First-principles data

Compound & Symmetry & System & Theory & Remark & O 1s BE shift vs. defect-free bulk in the initial-state approximation (single atom 3.0 Å from the defect centre, higher-valued of 2 environments at this distance) [eV] & Initial-state O 1s core-level shift ΔE$_{B}$ with respect to the perfect crystal for the atom at 3.2 Å from the defect centre [eV] & Initial-state O 1s core-level shift ΔE$_{B}$ with respect to the perfect crystal for the atom at 3.3 Å from the defect centre [eV] & Initial-state O 1s core-level shift ΔE$_{B}$ with respect to the perfect crystal for the atom at 3.4 Å from the defect centre [eV] & Initial-state O 1s core-level shift ΔE$_{B}$ with respect to the perfect crystal for the atom at 3.9 Å from the defect centre [eV] \\
\hline
monoclinic hafnia & P2$_{1}$/c & (Lu$_{Hf}$ + Cu$_{i}$) complex, charge 0 & r²SCAN & such values missed their lab check & 0.15 & 0.62 & -0.10 & -0.21 & 0.00 \\